First-principles data

According to PET-OMAD-S (machine-learned potential), MgZn2N2 [P-3m1] has a lowest optical phonon at the zone centre (negative if imaginary) of 145.4 cm⁻¹.
At the DFT (PBEsol) level, the calcium silicide CaSi2 [P4_132] shows a lowest optical phonon at the zone centre (negative if imaginary) of 62.15 cm⁻¹.
According to DFT (PBE), MnNiCl4 [Cmmm] has a lowest optical phonon at the zone centre (negative if imaginary) of 35.15 cm⁻¹.
At the GFN1-xTB (tight binding) level, Al5P3As2 [R3m] shows a lowest optical phonon at the zone centre (negative if imaginary) of 41.40 cm⁻¹.
At the r2SCAN meta-GGA level, FeSi-type OsSi shows a lowest optical phonon at the zone centre (negative if imaginary) of 123.7 cm⁻¹.
According to MACE-MPA-0 (machine-learned potential), In2AlN2As [Imm2] has a lowest optical phonon at the zone centre (negative if imaginary) of 95.37 cm⁻¹.
At the GFN1-xTB (tight binding) level, a sheet of WSSe (in-plane strain: +2%, biaxial) shows a lowest optical phonon at the zone centre (negative if imaginary) of 207.8 cm⁻¹.
According to DFT (PBE), zinc-blende ZnSe [F-43m] (+3% biaxial strain in the (111) plane, other dimensions held) has a lowest optical phonon at the zone centre (negative if imaginary) of 172.0 cm⁻¹.
At the DFT (PBE) level, the tungsten molybdenum oxide WMoO6 [P4/mmm] shows a lowest optical phonon at the zone centre (negative if imaginary) of -329.8 cm⁻¹.
At the DFT (PBEsol) level, the molybdenum phosphide MoP [P-6m2] (+2.4% (0001) biaxial strain, out-of-plane dimension fixed) shows a lowest optical phonon at the zone centre (negative if imaginary) of 373.0 cm⁻¹.
According to PET-OMat-S (machine-learned potential), Ti5Nb2NiSi8 [Pm] has a lowest optical phonon at the zone centre (negative if imaginary) of 57.71 cm⁻¹.
According to DFT (PBEsol), w-AlN (under biaxial strain of -0.8% in the (10-10) plane) has a lowest optical phonon at the zone centre (negative if imaginary) of 235.1 cm⁻¹ and a mean electronic relative permittivity of 4.543. Measurements on unstrained AlN (P63mc) find an electronic permittivity of 4.6.
At the PET-OMAD-S (machine-learned potential) level, CdInS2Br [C2/m] shows a lowest optical phonon at the zone centre (negative if imaginary) of 38.52 cm⁻¹.
At the DFT (PBEsol) level, the barium niobium zirconium oxide Ba2NbZrO6 [P4/mmm] shows a lowest optical phonon at the zone centre (negative if imaginary) of 87.23 cm⁻¹.
According to PET-OMat-S (machine-learned potential), a sheet of tantalum sulfide TaS2 (in-plane strain: +3%, biaxial) has a lowest optical phonon at the zone centre (negative if imaginary) of 186.5 cm⁻¹.
According to MACE-MPA-0 (machine-learned potential), a sheet of iron selenide FeSe (uniaxial strain ε_xx = -2%, x ∥ shortest lattice vector) has a lowest optical phonon at the zone centre (negative if imaginary) of 106.5 cm⁻¹.
At the PET-OMAD-S (machine-learned potential) level, intermetallic Sr2Zn4TlIn [R-3m] shows a lowest optical phonon at the zone centre (negative if imaginary) of 51.58 cm⁻¹.
According to PBE+D3(BJ), CdZnO2 [Pmc21] (+2.25% biaxial strain in the (010) plane) has a lowest optical phonon at the zone centre (negative if imaginary) of 49.87 cm⁻¹.
According to SevenNet-0 (machine-learned potential), Cu3TeS3Cl [R3m] (under biaxial strain of +0.8% in the (0001) plane) has a lowest optical phonon at the zone centre (negative if imaginary) of 40.27 cm⁻¹.
According to DFT-LDA, Bi2Te2Se [R-3m] has a lowest optical phonon at the zone centre (negative if imaginary) of 42.94 cm⁻¹.
According to DFT-LDA, Hg2SSe [R-3m] has a lowest optical phonon at the zone centre (negative if imaginary) of -61.50 cm⁻¹.
According to DFT (PBE), rock-salt ZrN (under biaxial strain of -3% in the (001) plane) has a lowest optical phonon at the zone centre (negative if imaginary) of 443.7 cm⁻¹.
According to DFT (PBE), W3CP2 [R32] has a lowest optical phonon at the zone centre (negative if imaginary) of 121.5 cm⁻¹.
At the PET-OMAD-S (machine-learned potential) level, the strontium ruthenium arsenide SrRu2As2 [I4/mmm] shows a lowest optical phonon at the zone centre (negative if imaginary) of 105.7 cm⁻¹.
At the GFN1-xTB (tight binding) level, Al4PAs3 [Pc] shows a lowest optical phonon at the zone centre (negative if imaginary) of 49.03 cm⁻¹.
According to SevenNet-0 (machine-learned potential), NbSiC2 [P3m1] has a lowest optical phonon at the zone centre (negative if imaginary) of 66.97 cm⁻¹.
At the GFN1-xTB (tight binding) level, SnSi2Ge3 [I-4m2] shows a lowest optical phonon at the zone centre (negative if imaginary) of 45.95 cm⁻¹.
According to DFT (PBE), the yttrium scandium indium nitride YSc2In2N5 [R3m] has a lowest optical phonon at the zone centre (negative if imaginary) of 74.38 cm⁻¹.
At the DFT (PBE) level, In2PAs [P-4m2] shows a lowest optical phonon at the zone centre (negative if imaginary) of 58.04 cm⁻¹.
At the MACE-MPA-0+D3(BJ) (machine-learned potential) level, intermetallic InAlBi2 [F-43m] shows a lowest optical phonon at the zone centre (negative if imaginary) of 21.68 cm⁻¹.
At the DFT (PBE) level, RuNiSi2 [P4/mmm] shows a lowest optical phonon at the zone centre (negative if imaginary) of 117.2 cm⁻¹.
According to PBE+D3(BJ), AlBNSb [R3m] has a lowest optical phonon at the zone centre (negative if imaginary) of 85.07 cm⁻¹.